Simulation summary

At the HSE06 + Boltzmann transport with a constant mean free path level, Zr₃Al (Pm3̄m) (cell and coordinates from the r²SCAN meta-GGA) (remark: the same calculation in r2SCAN missed its lab check; the mean Hall coefficient's sign depends on the scattering that is assumed) shows an ordinary weak-field Hall coefficient at 295 K (negative if electron-like) of 3.12 ×10⁻¹⁰ m³/C.
According to scalar-relativistic r2SCAN, the isolated neutral Ar–Ca diatomic system (lowest potential curve found, separated-atom asymptote set to zero) (remark: not checked against measurements) has an interaction energy (1.1 Å apart) of 65.94 eV, an interaction energy (1.2 Å apart) of 47.65 eV, an interaction energy (1.3 Å apart) of 34.06 eV, an interaction energy (1.4 Å apart) of 24.45 eV, an interaction energy (1.5 Å apart) of 17.49 eV and an interaction energy (1.6 Å apart) of 12.42 eV.
According to LAK on r2SCAN geometries, a Zn atom (bonded to 4 O at 1.92 to 2.10 Å) in InGaZnO₄ (amorphous, low density, 5.53 g/cm³) (pristine structure from quench run 4) (remark: such values missed their lab check; a learned potential made the glass; the sign means little, as η is near 1) has a quadrupole coupling C_Q of ⁶⁷Zn of 21.9 MHz.
According to optB88-vdW//rev-vdW-DF2, the dissociation of adsorbed N₂H₄ into adsorbed NH₂NH and H on Ru(0001) at an EtCp precoverage of 1.9 nm⁻² (surface cell area 1.59 nm²) (remark: not checked against measurements) has a reaction energy (each species adsorbed separately) of -0.91 eV.
According to rev-vdW-DF2 on r2SCAN+rVV10 geometries, the reaction Al-O + NH3 → Al-NH2 + H-O of one molecule with one Al-O bond in amorphous Al2O3 (at one 1.82 Å bond picked as typical, with the attacked Al bonded to 5 O, and the leaving O to 3 Al at angles of 118° and 132° to the bond) (remark: the same calculation in r2SCAN+rVV10 missed its lab check on reaction energies; a learned potential made the glass; other bonds change too; the search is unsure in glasses with a metal; the attacked bond doesn't fully break) has a reaction energy (from the free gas and the empty glass, negative if favourable) of 2.12 eV.
At the HSE06 + Boltzmann transport with a constant relaxation time level, cubic perovskite BaNbO₃ (cell and coordinates from the r²SCAN meta-GGA) (remark: the same calculation in r2SCAN missed its lab check on Hall coefficients for a constant mean free path) shows an ordinary weak-field Hall coefficient at 295 K (negative if electron-like) of -3.19 ×10⁻¹⁰ m³/C.
At the DD-RSH-CAM level, a substitutional P impurity at the O site in HfZrO₄ (P2₁) (ordered alloy, Wyckoff position 2a, neighbors: 2 Zr + 1 Hf + 1 O, mean distance 2.21 Å) (remark: a further charge may be stable; this method missed its lab check) shows a highest stable charge of 5 e and a lowest stable charge of -1 e.
According to r2SCAN+rVV10, bare Ir(111) following hydrogen adsorption, 5.2 × 10¹⁴ cm⁻² H added (0.76 nm² surface cell) (remark: from a provisional projection) has a mean ICOHP of the intact back bonds to Ir before the modification (surface Ir bonded to 1 H of the added atoms) of -1.53 eV and a mean ICOHP of the intact back bonds to Ir after the modification (surface Ir bonded to 1 H of the added atoms) of -1.41 eV.
At the optB88-vdW//r2SCAN+rVV10 level, the reaction ZnEt2 → C4H9Zn* + H* (by C-H scission, on the surface's metal atoms; ZnEt2 = diethylzinc) on bare TiN(100) (1.16 nm² cell) (remark: not checked against measurements) shows a reaction energy (from the separated reactants to the adsorbed products) of -0.06 eV.
At the HSE06 level, a complex of a substitutional P impurity at the Si site and an interstitial O atom in 4H-SiC (P6₃mc) (most stable geometry for each charge state) (remark: not checked against measurements) shows a transition level above the valence band top at a hydrostatic volume change of -1.5% (+1/-1) of 2.271 eV, a transition level above the valence band top at a hydrostatic volume change of +1.5% (+1/-1) of 2.272 eV, a transition level above the valence band top at -2% biaxial strain in the (001) plane (+1/-1) of 2.387 eV, a transition level above the valence band top at +2% biaxial strain in the (001) plane (+1/-1) of 1.998 eV, a transition level above the valence band top at -1% strain under uniaxial stress along [100] in the most favourable orientation (+1/-1) of 2.250 eV and a transition level above the valence band top at +1% strain under uniaxial stress along [100] in the most favourable orientation (+1/-1) of 2.207 eV.
At the r2SCAN level, an O atom (bonded to 2 In and 1 Zn; 3.97 Å from the defect) at interstitial H (charge +1; as a hydroxyl; nearest metals Ga at 2.3 Å, Zn at 2.4 Å, Ga at 2.7 Å, Zn at 2.9 Å and Ga at 3.6 Å) in a-InGaZnO (In:Ga:Zn = 1:1:2) (remark: such values missed their lab check; a learned potential made the glass) shows a quadrupole coupling C_Q of ¹⁷O of 5.92 MHz and a field-gradient asymmetry η of 0.15.
According to scalar-relativistic r2SCAN, the isolated neutral Li–Cr diatomic system (lowest potential curve found, separated-atom asymptote set to zero) (remark: not checked against measurements) has an interaction energy (1.3 Å apart) of 5.940 eV, an interaction energy (1.4 Å apart) of 4.198 eV, an interaction energy (1.5 Å apart) of 2.957 eV, an interaction energy (1.6 Å apart) of 2.030 eV, an interaction energy (1.8 Å apart) of 0.767 eV and an interaction energy (2 Å apart) of 0.015 eV.
According to transition-state theory on HSE06-D3(BJ)//r2SCAN+rVV10 with a ωB97M-V cluster correction, the etch step (*O)2SiF2 + PF5(g) → (*O)SiF3 + *OPF4 (PF5 breaking the Si-O back bond; once the site has reacted with 1 HF) on α-cristobalite SiO2(101) with 4.9 single silanols per nm² (1.63 nm² cell) (remark: r2SCAN+rVV10 missed its lab check on barriers; a barrierless path may exist) has a log10 of the rate of crossing the barrier in s⁻¹ (from the gas at 1 Torr, per free site, 25 °C) of -22.8, a log10 of the rate of crossing the barrier in s⁻¹ (from the gas at 1 Torr, per free site, 250 °C) of -13.5, a log10 of the rate of crossing the barrier in s⁻¹ (from the gas at 1 Torr, per free site, 600 °C) of -8.4, a log10 of the rate constant of crossing the barrier in s⁻¹ (from the adsorbed state, 25 °C) of -16.0, a log10 of the rate constant of crossing the barrier in s⁻¹ (from the adsorbed state, 250 °C) of -5.2 and a log10 of the rate constant of crossing the barrier in s⁻¹ (from the adsorbed state, 600 °C) of 0.6.
According to PBE0-D3(BJ)//ωB97X-D3(BJ), the gas-phase dissociation InMe2Cl → InMe2 + Cl (remark: not checked against measurements) has a bond dissociation energy at 0 K of 4.28 eV.
According to optB88-vdW//r2SCAN+rVV10, the reaction F* + SiMe3(NMe2) → NMe2* + SiMe3F (SiMe3(NMe2) = (dimethylamino)trimethylsilane) on amorphous HfO2 with 6.7 F per nm² (1.19 nm² cell) (remark: not checked against measurements; one patch of a glass that a learned potential made; the slab has a lower form) has a reaction energy (from the separated reactants to the adsorbed products) of -0.56 eV, a reaction energy (from the separated reactants to the separated products) of -0.03 eV and a desorption energy of the gaseous product of 0.53 eV.
According to transition-state theory on RPBE//r2SCAN+rVV10, the reaction N-H* + MoO2Cl2 → N-MoO2Cl* + HCl (first ligand exchange) on GaN(101̄0) with NH₂ on every surface Ga and H on every surface N, one per atom (0.99 nm² surface cell) (remark: r2SCAN+rVV10 missed its lab check on barriers; a higher saddle may lie on the way; the products lie above the transition state) has a log10 of the rate constant of crossing the barrier in s⁻¹ (from the adsorbed state, 100 °C) of 6.5, a log10 of the rate constant of crossing the barrier in s⁻¹ (from the adsorbed state, 200 °C) of 7.7, a log10 of the rate constant of crossing the barrier in s⁻¹ (from the adsorbed state, 300 °C) of 8.5 and a log10 of the rate constant of crossing the barrier in s⁻¹ (from the adsorbed state, 400 °C) of 9.0.
According to HSE06, hydrogen interstitial defect in amorphous In-Ga-Zn oxide of metal composition In:Ga:Zn = 1:3:6 (154-atom supercell, sample 8) (remark: a learned potential made the glass; the activation energy is too high, to judge by measurements) has a long-range migration barrier from the deepest site (charge +1) of 1.28 eV.
According to r2SCAN-D4//ωB97X-D3(BJ), the electron-impact fragmentation of RuHCl₂ gas into the cation RuHCl⁺ and the atomic anion Cl⁻ (remark: not checked against measurements) has a thermochemical threshold energy at 0 K of 8.88 eV.
According to r2SCAN + SOC, TiOsP (P6̄2m) (cell and coordinates from the r²SCAN meta-GGA) has a mean Fermi velocity of 2.48 ×10⁵ m/s.
At the TASK on r2SCAN geometries level, SnO₂ (P42/mnm) with a substitutional tungsten concentration of 1.7×10²¹ cm⁻³ (6.25% of the tin positions) (neutral dopants arranged periodically, fixed undoped r2SCAN cell, without spin-orbit interaction) (remark: not checked against measurements; dopant states pin the Fermi level, so the carrier count is an estimate) shows a Fermi level above the conduction band edge (undoped host with as many electrons in rigid bands) of 0.685 eV and a density of states at the Fermi level (undoped host with as many electrons in rigid bands) of 1e+21 per eV per cm³.
At the r2SCAN+rVV10 on r2SCAN geometries level, cleavage through a sheet of Zr on Cu sites in the (111) plane of Cu (Fm3̄m) (Zr areal density 4.52 nm⁻², i.e. 1 per 4 in-plane primitive cells, uncharged cell, interlayer spacing 2.06 Å at the cut) (remark: not checked against measurements) shows a change in the rigid work of separation per Zr atom (from the pure crystal's) of -0.46 eV, a peak traction (in rigid separation, estimated at r2SCAN's peak opening) of 21.5 GPa and a relative change in the peak traction (from the pure crystal's, estimated at r2SCAN's peak opening) of -10.5 %.
At the LC-ωPBE-D3(BJ)/SMD//B3LYP-D4 level, the reaction of H₂O₂ with Si(OH)₃(OSiH₃) in water to give Si(OH)₃(OOH) and SiH₃(OH) (1 mol dm⁻³ in pure water, undissociated forms, no explicit solvent) (remark: checked against only a few measurements) shows a Gibbs energy of reaction at 25 °C of 32.7 kJ/mol.
At the transition-state theory on r2SCAN+rVV10 level, the reaction Si-Si + HF → Si-F + H-Si of one molecule with one Si-Si bond in a-Si:H (10% H, H₁₂Si₁₀₈ cell) (at one representative 2.36 Å bond, attacked Si coordinated to 4 Si, leaving Si coordinated to 4 Si at 88°, 102° and 111° to that bond) (remark: not checked against measurements; a learned potential made the glass; some cells of the glass have a lower form; the highest of 2 saddles; no tunnelling or back reaction) shows a log10 of the rate per bond in s⁻¹ (in equilibrium with the gas at 1 bar, 400 °C) of -5.0 and a log10 of the rate per bond in s⁻¹ (in equilibrium with the gas at 1 bar, 900 °C) of 0.0.
According to r2SCAN on r2SCAN+rVV10 geometries, intact adsorbed NH3 on Rh(111) (clean surface) (adsorbate coverage of 1.01 per nm²) has a work function with the adsorbate of 4.14 eV.
At the optB88-vdW//r2SCAN+rVV10 level, the reaction MoO2Cl2 → MoO2Cl* + Cl* at a full inhibitor layer of butylphosphonic acid (bound by BuPO3H2 → PC4H10O3* + ½ H2; 5.9 per nm²) on bare Mo(110) slab (1.54 nm² supercell) (remark: not checked against measurements; from a constrained structure, not a true saddle; its electronic state is in doubt; the adsorbed precursor is ionized, so this holds only at about one per cell; the inhibitors move aside, over an unknown barrier) shows an activation barrier (from the adsorbed state) of 5.94 eV.
At the HSE06 on r2SCAN geometries level, an O atom (bonded to 3 Ga; 3.40 Å from the defect) at interstitial H (charge -1; as H on metal; nearest metals Ga at 1.6 Å, In at 2.2 Å, Ga at 3.0 Å, Zn at 3.0 Å and Ga at 3.3 Å) in amorphous In-Ga-Zn oxide (In:Ga:Zn = 2:3:1) (remark: such values missed their lab check; a learned potential made the glass; usually not the lowest form at this charge; includes a lasting rearrangement of the glass) shows a quadrupole coupling C_Q of ¹⁷O of 5.84 MHz.
According to rev-vdW-DF2//r2SCAN+rVV10, the reaction Si-H* + HfCp(NMe2)3 → Si-Hf(C5H5)(NMe2)2* + HNMe2 (ligand exchange on a hydrogen-ended surface) on Si(100) (2×1) surface with two H per dimer, one on each dimer atom (1.18 nm² surface cell) (remark: not checked against measurements) has an activation barrier (from the adsorbed state) of 0.57 eV, a transition-state energy (relative to the separated reactants) of -0.07 eV, a reverse barrier (from the adsorbed products) of 0.37 eV and an overall barrier (largest rise from any state to a later one, desorption included) of 0.57 eV.
At the HSE06 on r2SCAN geometries level, an O atom (bonded to 1 In and 3 Zn; 3.32 Å from the defect) at an O vacancy (charge 0; the missing O was bonded to 3 In and 2 Zn; nearest metals In at 1.5 Å, Zn at 2.2 Å, Zn at 2.3 Å, In at 2.6 Å and In at 2.6 Å) in amorphous oxide of In and Zn in the atomic ratio 1:5 (remark: such values missed their lab check; a learned potential made the glass; the sign means little, as η is near 1) shows a quadrupole coupling C_Q of ¹⁷O of 1.34 MHz.
According to r2SCAN on r2SCAN+rVV10 geometries, the reaction Si-O + HBr → Si-Br + H-O of one molecule with one Si-O bond in Si₃₂P₄O₇₄ model of phosphosilicate glass with one phosphorus atom per eight silicon atoms (at a typical Si–O–Si linkage of 148°, breaking bond 1.62 Å, target Si bonded to 4 O, leaving O to 2 Si) (remark: barely checked against measurements; the glass is a bond-switching model; probably about 0.2 eV too low, to judge by coupled cluster on molecules) has a transition-state energy (relative to the free gas and the empty glass) of 2.24 eV and an activation barrier (from the molecule's lowest state beside the bond) of 0.93 eV.
According to r2SCAN+rVV10, the reaction SiHCl3(g) → SiHCl2* + Cl* (dissociative adsorption) at the two atoms of one dimer (bare Si and bare Si) on H-terminated Si(001)-(2×1) apart from the reaction site, with one subsurface P atom directly below the reaction site (2.36 nm² surface cell) (remark: this method missed its lab check on barriers) has an activation barrier (from the adsorbed state) of 0.26 eV, a transition-state energy (relative to the separated reactants) of -0.11 eV, a reverse barrier of 1.40 eV and an overall barrier (largest rise from any state to a later one) of 0.26 eV.
According to PBE0-D3(BJ)//ωB97X-D3(BJ), the gas-phase dissociative electron attachment e⁻ + SiMeCl3 → SiCl3 + CH3⁻ (remark: not checked against measurements) has a thermochemical threshold energy at 0 K of 3.94 eV.
At the r2SCAN+rVV10 + harmonic transition-state theory on rescaled r2SCAN geometries and vibrations level, N migration by the interstitial mechanism in Ru2Al3 (I4/mmm) (in the slowest direction, along [001]) (remark: not checked against measurements; reaching this path from the most stable site may cost more) shows a log10 of the diffusivity in m²/s (100 °C) of -40.7, a log10 of the diffusivity in m²/s (400 °C) of -25.0, a log10 of the diffusivity in m²/s (800 °C) of -17.7, an activation energy of diffusion (Arrhenius slope at 400 °C) of 2.61 eV and a log10 of the diffusion prefactor D0 in m²/s (400 °C) of -5.5.